RPBE gives the Σ5 (310)[001] STGB in fcc Cu (tensile test perpendicular to the GB plane at 0 K with fixed in-plane lattice parameters, 40-site bicrystal 3.6 Å wide at its narrowest, GBs 12 Å apart, E_cut = 520 eV) (remark: not checked against measurements; usually a few % past an instability) a peak normal stress σ_max in an ab initio tensile test of 12.8 GPa.
DLPNO-CCSD(T)/CBS//B3LYP-D4 plus ωB97M-V/SMD solvation predicts that the aqueous cleavage of the W-O bond of WO2(OH)-OWO2OH (a cluster model of WO3) by F⁻ (3 further explicit waters, etchant at 1 mol/L, a path on which the metal first binds the new group) (remark: this method missed its lab check; the change with temperature is unreliable; rough, as its top isn't a saddle; the metal has fewer neighbors than in many solids, so may react far more easily than its film; the metal may hold too few waters; ωB97M-V's barriers on metals are below measured ones; forms with a further bridge, which can be much lower, were left out) has a per-bond log10 TST rate (rate in s⁻¹) for 1 M etchant at T = 80 °C of 5.8.
r2SCAN molecular dynamics predicts that a recoiling N atom in BN [F-43m] (184-atom cell, T = 0 K, struck atom bound to 4 B atoms, initial momentum tilted about 3° from [110] and 33° from the direction of a bonding partner, N atom 2.5 Å forward along the recoil axis at a lateral offset of 0.1 Å) (remark: not checked against measurements) has a displacement threshold energy E_d for creating a stable defect of any kind of 28.4 eV and a TDE for Frenkel pair production (PKA or any other atom) of 28.4 eV.
HSE06 at r2SCAN's lattice gives a B–Li defect pair (B_Ga–Li_Ga) in wurtzite GaN [P63mc] (defect charge -2, C1 point symmetry) (remark: further local modes may be missing) a minimum B-N bond distance at the defect site of 1.558 angstrom.
rev-vdW-DF2//r2SCAN+rVV10 gives the ligand transfer F* + MoO2Cl2 → Cl* + MoO2FCl, which hands Cl to a top Li atom (originally bonded to 5 F) on LiF(100) facet (simulation cell with a 1.18 nm² cross-section parallel to the surface) (remark: not checked against measurements) a reactant adsorption energy before reaction (negative means binding) of -0.49 eV and an E_rxn, isolated reactants to isolated products of 0.41 eV.
r2SCAN ΔSCF on r2SCAN+rVV10 geometries gives an N atom (in a molecule with no bond to the surface; bonded to N and C) of intact adsorbed benzotriazole on Ru(0001) with 1 ML of H in fcc sites (surface concentration Γ = 0.99 nm⁻²) (remark: not checked against measurements; a charge-transfer final state, so the main line may lie higher) a core-level N 1s binding-energy shift (relative to N bonded to N and C in gaseous benzotriazole, after adding the adsorbate-free surface's work function) of -1.41 eV and a final-state (screening) part of the N 1s shift (relative to N bonded to N and C in gaseous benzotriazole, after adding the adsorbate-free surface's work function) of -1.86 eV.
HSE06 band edges on the r2SCAN+rVV10 line-up predicts that a short-circuited Ru(0001)/HfO2(111)/Ru(0001) capacitor with a polar Pca2_1 film (6 cation planes thick, hcp Ru strained to fit the film, abrupt single-domain model, polarization counted from cubic fluorite, with 1/2 O added for each outermost cation at its top interface, polarized toward the top interface) (remark: this method missed its lab check) has an n-type Schottky barrier with polarisation pointing away from the interface of 2.64 eV, an n-type Schottky barrier with polarisation pointing towards the interface of 3.21 eV, a hole barrier height for polarization directed away from the interface of 3.53 eV and a depth of the valence-band maximum below the electrode Fermi level (P toward the interface) of 2.96 eV.
r2SCAN+rVV10//rev-vdW-DF2 gives the reaction Mo(CH3C(CH2)(CH3)N)((CH3)3CN)(N(CH3)2)2* → Mo((CH3)3CN)(N(CH3)2)2* + CH3C(CH2)(CH3)N* on Mo/N-terminated β-Mo2N(001) (remark: the same calculation in rev-vdW-DF2 missed its lab check) a transition-state energy relative to the adsorbed reactant of 1.26 eV.
DD-PBE0 on HSE06 geometries predicts that a F–Mg defect pair (F_O–Mg_Al) in alpha-Al2O3 [R-3c] (charge -1, spin 1/2, about C1 symmetry, nucleus: O with 4 Al at 1.85 to 2.02 Å, 2.02 Å from the atom with the most spin) (remark: this charge is never the stable one) has a ¹⁷O isotropic hyperfine coupling constant of -88.7 MHz, an A_dip(¹⁷O) (A∥ = A_iso + 2A_dip) of -5.67 MHz, an oxygen-17 quadrupole coupling constant (QCC) of 2.40 MHz and a spin density integrated over the atom's Voronoi cell of 0.048 electrons.
PBE0-D3(BJ)//ωB97X-D3(BJ) gives the protolytic elimination of HCl from AlHCl2 + H2 to form AlH2Cl in the gas phase a ΔH_rxn at 298 K of 143.3 kJ/mol.
DFT (r2SCAN) gives a C–S defect pair (C_O–S_O) in monoclinic HfO2 [P21/c] (lowest-energy configuration for each charge state) (remark: the supercell may bias an open shell's anisotropy; not checked against measurements) a strain derivative of the defect formation energy, dE_f/dε, for biaxial tension in the (001) plane, q = +1, E_F at the VBM of -237 meV/% and a linear coefficient of E_f(ε) for uniaxial stress in the [100] direction, ε > 0 in tension, charge state +1, ε_F at the VBM of -43 meV/%.
ωB97X-D3(BJ) predicts that the gas-phase addition MoOCl4 + HF → Mo(OH)Cl4F has an entropy of the singlet transition state relative to the separated reactants at 298 K and 1 bar of -142.3 J/(mol K) and a change in zero-point energy on going from the free reactants to the singlet transition state of 1.1 kJ/mol.
hybrid DFT (HSE06) predicts that F on O's site next to N on O's site in ZrSiO4 [I41/amd] (charge +1, spin 1/2, about Cs symmetry, nucleus: Zr with 6 O at 2.07 to 2.25 Å, 1 N at 2.22 Å and 1 F at 2.61 Å, 2.22 Å from the atom with the most spin) (remark: the isotropic part lacks core polarization) has a ⁹¹Zr anisotropic hyperfine coupling constant b (A∥ = a + 2b) of 1.07 MHz.
RPBE//rev-vdW-DF2 gives atomic F adsorbed on Al-terminated D023-ZrAl3(110) (remark: the same calculation in rev-vdW-DF2 missed its lab check) an adsorption energy E_ads (negative = bound) of -5.30 eV and a formation energy with HF(g) and H2(g) as reference states of -1.61 eV.
r2SCAN+rVV10//rev-vdW-DF2 predicts that WOF3* on Si-terminated tetragonal WSi2(112) with O* preadsorbed at 12.9 nm⁻² (1.24 nm² of surface per periodic cell) (remark: the same calculation in rev-vdW-DF2 missed its lab check on clean surfaces; the surface itself rearranges; the layer rearranges into a higher form than its reference, and a lower one may exist; an adsorbed state may be short-lived; may include a further rebuilding of the surface) has a ΔE_ads relative to the clean surface (positive = weaker adsorption) of 0.79 eV.
PBEsol ΔSCF on HSE06 geometries predicts that a Zr atom (bonded to 5 O at 2.03 to 2.14 Å; 2.1 Å from the defect's centre; 0.9 Å into the amorphous ZrO2 from the interface) at an O vacancy (charge 0; 1.9 Å into the amorphous ZrO2 from the interface) in a stack of amorphous ZrO2 on amorphous Al2O3 (remark: atoms' shifts narrowly missed their lab check; one small model of the interface) has a XPS binding-energy shift of Zr 3d from the same atom's defect-free value of -0.96 eV, an initial-state component of the Zr 3d CLS vs. the same atom in the defect-free cell of -0.36 eV and a final-state relaxation contribution to the Zr 3d BE shift vs. the same atom with no defect of -0.60 eV.
r2SCAN+rVV10 gives Y- and H-doped o-Hf0.5Zr0.5O2 (Pca2₁), Y on 6.25% of cation sites and H on 3.12% of anion sites (fully relaxed at zero stress, one Hf15Zr15Y2O62H2 special quasirandom structure, uniform switching path that exchanges the polar and spacer layers) (remark: not checked against measurements; the band's highest image may be no saddle; another path to the same state is lower) a ferroelectric switching energy barrier of 105.0 meV per formula unit.
r2SCAN-D4/SMD//B3LYP-D4 with no outer waters predicts that 1:1 complex formation in water (Ge(OH)4 + C6H6O3 ⇄ Ge(C6H5O3)(OH)3(H2O)) (ligand, in any protonation state: maltolate) (remark: not checked against measurements, and ωB97M-V/SMD's mean absolute error on binding constants is 9.3 log units) has a logarithm of the equilibrium constant (log_10 K) at 25 °C of 0.2.
DD-RSH-CAM gives K on Zn's site in wurtzite ZnO [P63mc] a K off-site displacement, q = +1 of 0.15 angstrom.
HISS gives a C–F defect pair (C_Si–F_i) in diamond cubic Si [Fd-3m] (M_tot = 1 μ_B at q = 0, M_tot = 0 μ_B at q = -1, metastable state at q = -1) (remark: one charge is never the lowest (negative U); one charge would lose its carrier to a band; this method missed its lab check) an E(0/-) - E_VBM of 1.55 eV and an E_CBM - E(0/-) of -0.13 eV.
DFT (PBEsol) gives H diffusion along the coincidence interface of Cu(111) with N-terminated wurtzite AlN(000-1) (commensurate 13:9 interface supercell, rotated 13.9°, AlN strained -2.2%/-2.2%) (remark: the same calculation in r2SCAN missed its lab check; an idealized interface; some host atoms leave their sites in the lowest form; the cell's two interfaces act on each other across the thin layer) a hydrogen interstitial migration energy in the [-101] direction of 0.96 eV and a hydrogen interstitial migration energy in the [1-21] direction of 0.96 eV.
HISS gives interstitial H near the Al2O3/Si(001) interface (0.8 Å into the Si from interface 1, the upper (001) face of Si against Al2O3, bonded to 1 O at charge +1, bonded to 1 Si at charge -1, Fermi level at the VBM of Si, against H2 molecules) (remark: one site in one model; its depth differs with its charge; not checked against measurements) a formation energy (q = +1) of -0.53 eV.
hybrid DFT (HSE06) predicts that interstitial C near the interface of nitrided SiO2 on the polar faces of 4H-SiC (0.6 Å into the amorphous SiO2 from interface 2, the C face, (000-1), of 4H-SiC against nitrided SiO2, bonded to 1 C + 3 Si at charge +2, bonded to 1 C + 2 Si at charge -4) (remark: one site in one model; its rebonding leaves an atom further out short of a bond; the defect moves or rebonds away from this site) has a total spin magnetisation in charge state -3 of 1 Bohr magnetons, a d(C–C), shortest bond of the C atom, q = -3 of 1.431 angstrom, an intrinsic atomic orbital charge, C atom, q = -3 of -0.83 e and a largest local magnetic moment by Hirshfeld analysis, on C, charge state -3 of 0.30 Bohr magnetons.
r2SCAN on r2SCAN+rVV10 geometries gives a surface N atom (bonded to 5 Ti, and to Al of the adsorbate; level with the adsorbate-free surface's top heavy atom) beside the adsorbed product of the step AlEt3 → AlEt2* + Et* on bare TiN(100) (coverage 0.86 per nm²) (remark: the product may have lower forms) a ground-state partial charge on N from Bader analysis of -2.04 e and a Bader charge of N with the core hole (hole charge included) of -1.63 e.